DFT results

Q: What does r2SCAN meta-GGA give for SrP₃ in C2/m (at 2 GPa)?
A: The R at 589 nm is 33.75 %, the real part of the complex refractive index at 589 nm is 3.683, the Im(ñ) at 589 nm is 0.554, the real part of the complex refractive index at 193 nm is 2.074 and the Im(ñ) at 193 nm is 2.258.

Task: estimate the DSH result for MgAl₂O₄ spinel ([111] axis strained uniaxially by +0.75%).
Answer: R at 589 nm 5.100 %, real part of the complex refractive index at 589 nm 1.583, Im(ñ) at 589 nm 0.000, real part of the complex refractive index at 193 nm 1.674 and Im(ñ) at 193 nm 0.000
As measured, unstrained MgAl2O4 (spinel, Fd-3m) has a refractive index of 1.719 (at 589 nm, artificial).

Task: estimate the r2SCAN meta-GGA result for UNi₄Zn in F4̄3m (biaxially strained by +1.6% in the (001) plane).
Answer: R at 589 nm 60.56 %, real part of the complex refractive index at 589 nm 3.811, Im(ñ) at 589 nm 3.938, real part of the complex refractive index at 193 nm 1.345 and Im(ñ) at 193 nm 2.484

Task: estimate the DFT (PBEsol) result for CaAgSb in Pnma (+1.5% (001) biaxial strain, out-of-plane dimension fixed).
Answer: R at 589 nm 48.57 %, real part of the complex refractive index at 589 nm 4.596, Im(ñ) at 589 nm 2.105, real part of the complex refractive index at 193 nm 1.209 and Im(ñ) at 193 nm 1.794

Task: estimate the r2SCAN meta-GGA result for SrCaFeGeO₆ in F4̄3m (in the SrCaFeSnO₆ lattice).
Answer: R at 589 nm 29.42 %, real part of the complex refractive index at 589 nm 2.424, Im(ñ) at 589 nm 1.419, real part of the complex refractive index at 193 nm 1.716 and Im(ñ) at 193 nm 0.536

Task: estimate the r2SCAN meta-GGA result for NiSeTe in P2₁3.
Answer: R at 589 nm 58.75 %, real part of the complex refractive index at 589 nm 2.718, Im(ñ) at 589 nm 3.541, real part of the complex refractive index at 193 nm 1.668 and Im(ñ) at 193 nm 1.536

Task: estimate the TM result for Pt₂NiAl₃ in P4̄m2.
Answer: R at 589 nm 64.72 %, real part of the complex refractive index at 589 nm 2.398, Im(ñ) at 589 nm 3.954, real part of the complex refractive index at 193 nm 1.007 and Im(ñ) at 193 nm 1.783

Task: estimate the G0W0+BSE result for In2Si2O7 in C2/m (at 10 GPa).
Answer: R at 589 nm 8.494 % and real part of the complex refractive index at 589 nm 1.823

Q: What does DFT (PBEsol) give for Cr₂GaC MAX phase in P6₃/mmc (biaxially strained by -3% in the (0001) plane)?
A: The R at 589 nm is 45.44 %, the real part of the complex refractive index at 589 nm is 4.276, the Im(ñ) at 589 nm is 1.874, the real part of the complex refractive index at 193 nm is 1.725 and the Im(ñ) at 193 nm is 3.403.

Task: estimate the DFT (PBEsol) result for CrNbO₃ in R3̄c (remark: doubtful: two programs disagree under PBEsol).
Answer: R at 589 nm 34.07 % and Im(ñ) at 589 nm 1.616

Q: What does r2SCAN meta-GGA give for In₃Ga₅N₅As₃ in Pmm2?
A: The R at 589 nm is 24.27 %, the real part of the complex refractive index at 589 nm is 2.907 and the Im(ñ) at 193 nm is 2.016.

Q: What does r2SCAN meta-GGA give for Ge₅SnSe₄Te₂ in Pmm2?
A: The R at 589 nm is 55.40 %, the real part of the complex refractive index at 589 nm is 4.793, the Im(ñ) at 589 nm is 3.071, the real part of the complex refractive index at 193 nm is 0.811 and the Im(ñ) at 193 nm is 2.163.

Q: What does HSE06+BSE give for Sr₂MgAsPO₈ in R3m?
A: The R at 589 nm is 8.343 % and the real part of the complex refractive index at 589 nm is 1.812.

Q: What does r2SCAN meta-GGA give for Ag4Mg5Tl in P4/mmm (+4.5% biaxial strain in the (001) plane, other dimensions held)?
A: The R at 589 nm is 81.36 %, the real part of the complex refractive index at 589 nm is 1.115, the Im(ñ) at 589 nm is 4.411, the real part of the complex refractive index at 193 nm is 0.519 and the Im(ñ) at 193 nm is 1.314.

Q: What does DFT (PBEsol) give for Mo₂N in I4₁/amd ([110] axis strained uniaxially by +2.4%)?
A: The R at 589 nm is 58.87 %, the real part of the complex refractive index at 589 nm is 4.362 and the real part of the complex refractive index at 193 nm is 1.398.

Task: estimate the r2SCAN meta-GGA result for Ti₄RuAu in P4/mmm ([001] axis strained uniaxially by +1.2%).
Answer: R at 589 nm 60.12 %, real part of the complex refractive index at 589 nm 3.900, Im(ñ) at 589 nm 3.887, real part of the complex refractive index at 193 nm 1.221 and Im(ñ) at 193 nm 2.459